Simulation summary

Task: estimate the DFT-PBEsol result for rhombohedral Bi<sub>2</sub>RuAlO<sub>6</sub> (space group R-3, no. 148).
Answer: calculated density 9.293 g/cm3, avg. NN distance r<sub>NN</sub> 2.020 Å, lattice parameter along the a axis 5.590 Å, c 12.72 Å and average distance from the Al site to its 6 nearest neighbors 1.912 Å

Q: What does DFT-PBEsol give for monoclinic NaPdGa<sub>8</sub> (space group C2/m, no. 12)?
A: The calculated density is 5.985 g/cm3, the avg. NN distance r<sub>NN</sub> is 2.603 Å, the lattice parameter along the a axis is 12.70 Å, the lattice constant b is 4.243 Å, the c is 7.086 Å and the angle β between the conventional lattice vectors a and c is 92.82 °.

Task: estimate the DFT (r2SCAN) result for orthorhombic ordered Ga<sub>0.25</sub>Al<sub>0.75</sub>Sb (space group Pmm2, no. 25).
Answer: calculated density 4.686 g/cm3, avg. NN distance r<sub>NN</sub> 2.689 Å, lattice parameter along the a axis 4.487 Å, lattice constant b 5.987 Å, c 8.413 Å and average distance from the Sb site to its 5 nearest neighbors 2.818 Å

Task: estimate the PBE+D3(BJ) result for hexagonal InTe (space group P-6m2, no. 187).
Answer: calculated density 5.720 g/cm3, avg. NN distance r<sub>NN</sub> 2.825 Å, lattice parameter along the a axis 4.323 Å, c 17.39 Å and minimum distance from In to any other atom 2.788 Å
Experiment gives InTe (I4/mcm) a density of 6.29 g/cm³ (298 K).

Q: What does DFT-PBEsol give for zinc-blende GaSb (space group F-43m, no. 216)?
A: The calculated density is 5.570 g/cm3, the avg. NN distance r<sub>NN</sub> is 2.647 Å, the lattice parameter along the a axis is 6.112 Å and the average distance from the Sb site to its 4 nearest neighbors is 2.647 Å.
When it is measured, the density is 5.619 g/cm³ (sphalerite) and a = 6.12 Å (zincblende, 293 K).

Task: estimate the r²SCAN+rVV10 result for Ge2SbInTe5 (space group P3m1) (P3m1 order with 30% unlike pairs).
Answer: calculated density 6.378 g/cm3, avg. NN distance r<sub>NN</sub> 2.912 Å, lattice parameter along the a axis 4.239 Å and c 34.13 Å
Experiment gives Ge2SbInTe5 (trigonal, P-3m1) a density of 6.4356 g/cm³ (X-ray density from lattice parameters).

Task: estimate the DFT-PBEsol result for tetragonal NaPAsI (space group P4mm, no. 99).
Answer: calculated density 3.664 g/cm3, avg. NN distance r<sub>NN</sub> 2.591 Å, lattice parameter along the a axis 4.303 Å, c 6.261 Å and average distance from the Na site to its 8 nearest neighbors 3.218 Å

Q: What does DFT-PBE give for orthorhombic Hf<sub>3</sub>NbO<sub>8</sub> (space group Amm2, no. 38)?
A: The calculated density is 9.410 g/cm3, the avg. NN distance r<sub>NN</sub> is 2.051 Å, the lattice parameter along the a axis is 3.585 Å, the lattice constant b is 7.164 Å, the c is 10.39 Å and the average distance from the Nb site to its 4 nearest neighbors is 2.037 Å.

Task: estimate the PBE+D3(BJ) result for orthorhombic AlBAs<sub>2</sub> (space group Amm2, no. 38).
Answer: calculated density 4.412 g/cm3, avg. NN distance r<sub>NN</sub> 2.165 Å, lattice parameter along the a axis 5.071 Å, lattice constant b 3.451 Å, c 24.21 Å and d<sub>avg</sub> (As site to first-shell neighbours) 2.149 Å

Q: What does DFT-PBE give for monoclinic MgZn<sub>5</sub>S<sub>6</sub> (space group Cm, no. 8)?
A: The calculated density is 3.635 g/cm3, the avg. NN distance r<sub>NN</sub> is 2.364 Å, the lattice parameter along the a axis is 14.37 Å, the lattice constant b is 3.878 Å, the c is 9.248 Å and the angle β between the conventional lattice vectors a and c is 105.5 °.

Task: estimate the DFT-PBEsol result for TaPV2O10 (space group P4).
Answer: calculated density 4.747 g/cm3, avg. NN distance r<sub>NN</sub> 1.687 Å, lattice parameter along the a axis 6.299 Å, c 4.177 Å and average distance from the P site to its 6 nearest neighbors 1.844 Å

Q: What does DFT-PBEsol give for cubic La<sub>4</sub>ZnAs<sub>4</sub>O (space group P-43m, no. 215) (-3% (001) biaxial strain)?
A: The calculated density is 6.590 g/cm3, the avg. NN distance r<sub>NN</sub> is 2.400 Å, the minimum distance from La to its nearest neighbors is 2.368 Å, the maximum distance from La to its first-shell neighbors is 2.368 Å and the ε<sub>⊥</sub> (normal to the (001) plane) is 2.594 %.